DFT results

According to vdW-DF2, GaMg₂(0001) (P6₃/mmc) (14.4-Å-thick slab) has a surface energy σ of 0.43 J m-2.

According to r²SCAN, the (11-20) surface of NiCu3Al (R3m) (7.8 Å film) (remark: doubtful: it includes the strain energy of another functional's geometry) has a surface energy σ of 1.56 J m-2.

According to r2SCAN+SOC, the (101) surface of Ca4InSb (P4/mmm) (8.6 Å film) (remark: doubtful: it includes the strain energy of another functional's geometry) has a surface energy σ of 0.48 J m-2.

According to GGA-PBEsol, the (010) surface of Rb2TiBr4I2 (C2/m) (7.5 Å film) has a surface energy σ of 0.07 J m-2.

At the LDA level, La₆GeTe₃S₂(0 1 0) (C2/m) (12.9-Å-thick slab) (remark: doubtful: it includes the strain energy of another functional's geometry) shows a surface energy σ of 0.93 J m-2.

At the MACE-MPA-0 (machine-learned potential) level, GaIn₄Te₅(0 0 1) (Immm) (10.8-Å-thick slab) shows a surface energy σ of 0.21 J m-2.

According to PET-OMat-S (machine-learned potential), Mn₆V₅Si(0 1 0) (Cmmm) (12.0-Å-thick slab) has a surface energy σ of 3.01 J m-2.

According to GGA-PBEsol, SnAg₄Pd(0 1 0) (C2/m) (8.5-Å-thick slab) has a surface energy σ of 1.04 J m-2.

According to LDA, Bi₂Ti(0 1 0) (Fddd) (5.1-Å-thick slab) has a surface energy σ of 0.96 J m-2.

According to r²SCAN, Ca₄PBr₅(0 1 0) (C2/m) (4.2-Å-thick slab) has a surface energy σ of 0.43 J m-2.

According to r2SCAN+D3(BJ), the (110) surface of HfTaAg (P4/nmm) (14.4 Å film) has a surface energy σ of 2.29 J m-2.

At the LDA level, AgCsTeS₃(0 0 1) (P2₁/c) (8.2-Å-thick slab) (remark: doubtful: it includes the strain energy of another functional's geometry) shows a surface energy σ of 0.36 J m-2.